When the gas-phase reaction GaH2(SiH3) → GaH + SiH4 is calculated with transition-state theory on r2SCAN-D4//PBE0-D3(BJ) (remark: not checked against measurements), the log10[k∞(300 °C)/s⁻¹] is -0.4 and the log10[k∞(400 °C)/s⁻¹] is 1.5.